Crystal  Symmetry  System  Functional  Lowest optical phonon at the zone centre (negative if imaginary) [cm⁻¹]
zinc-blende BP  F-43m  +3% uniaxial strain along [111]  r2SCAN meta-GGA  770.7
PbSnSSe  P4/mmm  -1% uniaxial strain along [110]  PET-OMat-S (machine-learned potential)  -112.4